DFT results

Na2MnF4 in Fmmm by PBEsol => electron band mass 0.57 mₑ
Ca3ScNP2 in Immm by r2SCAN+rVV10 => electron band mass 0.28 mₑ
C2H8N2 in P21/c, #14, at 1 GPa by r2SCAN+D4 => electron band mass 0.60 mₑ
ordered Al0.25Ga0.75N in Amm2, #38, on the lattice of AlIn3N4 by r²SCAN => electron band mass 0.12 mₑ
Sn3SiO8 in C222 by r²SCAN => electron band mass 0.28 mₑ
orthorhombic CdP2, +1% biaxial strain in the (100) plane by MVS => electron band mass 0.52 mₑ
WMo3S2Te6 in Imm2, #44, +1.5% biaxial strain in the (010) plane by MS2 => electron band mass 0.58 mₑ
Cs2SeS2 in Cmc21 by LDA => electron band mass 0.61 mₑ
InSiTe3, 2D sheet, +1.5% biaxial strain in its plane by HSEsol => electron band mass 0.33 mₑ
Cs3Rb2CuBiSb in R3m, #160, at 2 GPa by r²SCAN => electron band mass 0.50 mₑ
CTe2 in P42/mnm, #136, at 1.5 GPa by TASK => electron band mass 0.56 mₑ
Al7P3As3Sb in Imm2 by AM05 (remark: doubtful) => electron band mass 0.54 mₑ
SrMg5P4 in P-3m1 by PBEsol => electron band mass 0.48 mₑ
Ag4CuAuV2Te8 in I-4m2, #119 by PBEsol (remark: doubtful) => electron band mass 2.76 mₑ
C2H2N2Se in Pnma, #62 by r2SCAN+rVV10 => electron band mass 1.60 mₑ
C10F4N4S4 in P21/c, on the lattice of C10H4N4S4 by r2SCAN+D3(BJ) => electron band mass 2.63 mₑ